DFT results

Formula & Space group & Functional & Volume [A^3/atom] \\
\hline
GePb3SiC4Sn & P1 & DFT-HSE06 & 17.7 \\
Y2Ni2Sn & Immm & MACE-MPA-0 (machine-learned potential) & 20.1 \\